Computed values

* Fe-Co compound Fe<sub>7</sub>Co in No. 225: AM05 (remark: doubtful: it includes the strain energy of another functional's geometry) ΔH<sub>mix</sub> from the Fm-3m end members Fe and Co 17.07 meV atom⁻¹